Simulation summary

We ran DFT-r2SCAN on the (113) surface of Ta2Pd in Fmmm and found that its work function Φ is 4.61 eV.
When MnP-type palladium monogermanide (111) in No. 62 is calculated with DFT-PBEsol, the work function Φ is 4.67 eV.
When Y3Rh4Hg (01-15) in No. 166 is calculated with DFT-r2SCAN, the work function Φ is 3.31 eV.
We ran DFT-r2SCAN on the (211) surface of HfNi4As2 in P42/mnm (no spin) and found that its work function Φ is 4.57 eV.
We ran DFT-r2SCAN on SrAuGa (100) in No. 198 and found that its work function Φ is 3.07 eV.
When NiAs-type titanium monoantimonide (20-23) is calculated with r2SCAN+rVV10, the work function Φ is 4.28 eV.
When the (001) surface of La4ThBi5 in I4/m is calculated with r2SCAN+rVV10, the work function Φ is 3.45 eV.
When Ta5Se2 (001) in No. 139 is calculated with r2SCAN+rVV10, the work function Φ is 3.88 eV.
When Ta5Ge3B (21-30) in No. 193 is calculated with DFT-r2SCAN, the work function Φ is 4.53 eV.
When Sc3SnN (110) in No. 221 is calculated with DFT-r2SCAN, the work function Φ is 2.82 eV.
We ran DFT-r2SCAN on Ag2TiIn (110) in No. 225 and found that its work function Φ is 4.39 eV.
We ran DFT-r2SCAN on WNi6Al (113) in No. 123 (treated as non-magnetic) and found that its work function Φ is 4.83 eV.